Computed values

At the HSE06 level, GaAl2N2P (space group P3m1) shows a density of states within about 0.4 eV of the Fermi level of 0.044 states/eV per atom.
According to r²SCAN+SOC, hexagonal Ba5Al5Sn intermetallic (space group P-6m2, #187) (remark: doubtful) has a density of states within about 0.4 eV of the Fermi level of 0.373 states/eV per atom.
According to GGA-PBEsol, a Ge atom occupying an Al lattice site in tetragonal Ag7Al intermetallic (space group P4/mmm, #123) (1 in 4) has a density of states within about 0.4 eV of the Fermi level of 0.289 states/eV per atom.
At the r²SCAN level, a Ni atom occupying a Rh lattice site in cubic MnRh intermetallic (space group Pm-3m, #221) (1 in 16) shows a density of states within about 0.4 eV of the Fermi level of 0.742 states/eV per atom, a spin polarisation near the Fermi level of 61.99 %, a net spin moment of the cell of 67.41 μB and a largest spin moment on one atom of 3.784 μB.
According to GGA-PBEsol, an Au atom occupying a Pd lattice site (site 2 of 4) in tetragonal V2Pd9Ni intermetallic (space group P4/mmm, #123) (1 in 36) has a density of states within about 0.4 eV of the Fermi level of 1.195 states/eV per atom, a spin polarisation near the Fermi level of 27.25 %, a net spin moment of the cell of 1.586 μB and a largest spin moment on one atom of 0.534 μB.
At the HISS level, a Se atom occupying a S lattice site in cubic Pd3S4 (palladium sulfide) (space group Fd-3m, #227) (1 in 32) shows a density of states within about 0.4 eV of the Fermi level of 0.162 states/eV per atom.
According to HSE12s, tetragonal FeGa5 intermetallic (space group I4/mcm, #140) has a density of states within about 0.4 eV of the Fermi level of 0.294 states/eV per atom, a spin polarisation near the Fermi level of -24.14 % and a largest spin moment on one atom of 3.091 μB.
At the MGGAC level, a Cu atom occupying an Ag lattice site (4-fold site) in tetragonal CaAg5F8 (calcium silver fluoride) (space group I-4, #82) (1 in 10) shows a density of states within about 0.4 eV of the Fermi level of 0.253 states/eV per atom.
According to r²SCAN, a neutral Al antisite on the Ga site (4-fold site) in tetragonal Ca2ZnGa3Al4 intermetallic (space group P-4m2, #115) (30-atom cell) has a density of states within about 0.4 eV of the Fermi level of 0.229 states/eV per atom.
According to r²SCAN+rVV10, a neutral Pt antisite on the Mg site in trigonal Mg3Y3PtCuAl (space group P3, #143) (27-atom cell) has a density of states within about 0.4 eV of the Fermi level of 0.654 states/eV per atom.
According to GGA-PBEsol, cubic Fr2AgTlI6 (francium silver thallium iodide) (space group Fm-3m, #225) has a density of states within about 0.4 eV of the Fermi level of 0.460 states/eV per atom.
According to GGA-PBEsol, a neutral Co antisite on the Zn site (site 2 of 4) in monoclinic MgCoZn12 intermetallic (space group C2/m, #12) (28-atom cell) has a density of states within about 0.4 eV of the Fermi level of 0.339 states/eV per atom.
At the OFR2 level, a Ni atom occupying an Ir lattice site in cubic CrIr3 intermetallic (space group Pm-3m, #221) (8.33% Ni) shows a density of states within about 0.4 eV of the Fermi level of 0.767 states/eV per atom, a spin polarisation near the Fermi level of 38.67 %, a net spin moment of the cell of 5.366 μB and a largest spin moment on one atom of 1.937 μB.
According to HSE06, a C atom occupying a N lattice site (site 1 of 4) in monoclinic InAl2N2As (space group Cm, #8) (1 in 12) has a density of states within about 0.4 eV of the Fermi level of 0.045 states/eV per atom.
According to HSE06, triclinic MgCoZn11 intermetallic (space group P-1, #2) has a density of states within about 0.4 eV of the Fermi level of 0.265 states/eV per atom.
At the OFR2 level, a neutral Nb antisite on the Hf site (site 3 of 3) in monoclinic Hf3Nb3TiC7 (hafnium niobium titanium carbide) (space group Cm, #8) (42-atom cell) shows a density of states within about 0.4 eV of the Fermi level of 0.273 states/eV per atom.